Task: estimate the learned potential, on a structure that it relaxed and DFT didn't result for the (10-14) rhombohedral titanium niobium carbide TiNbC2 surface (space group #166).
Answer: H adsorption energy from a machine-learned potential (geometry optimized with that potential, not DFT) 0.02 eV, E_ads of OH (MLIP energy and geometry, no DFT relaxation) -0.02 eV and adsorption energy difference (H minus OH) from a machine-learning interatomic potential at its own optimized geometry without DFT reoptimization 0.04 eV

Q: What does learned potential, on a structure that it relaxed and DFT didn't give for the (101) orthorhombic magnesium iridium silicide MgIrSi surface (space group #62)?
A: The H adsorption energy from a machine-learned potential (geometry optimized with that potential, not DFT) is -0.74 eV, the E_ads of CH3 (MLIP energy and geometry, no DFT relaxation) is -0.15 eV and the adsorption energy difference (H minus CH3) from a machine-learning interatomic potential at its own optimized geometry without DFT reoptimization is -0.59 eV.

Task: estimate the learned potential, on a structure that it relaxed and DFT didn't result for the (0001) surface of TiRe4OsN2 (space group P-6m2).
Answer: H adsorption energy from a machine-learned potential (geometry optimized with that potential, not DFT) -1.14 eV, O adsorption energy from a machine-learned potential (geometry optimized with that potential, not DFT) -2.27 eV and MLIP-predicted adsorption energy difference (H minus O) at the MLIP-optimized geometry without DFT reoptimization 1.13 eV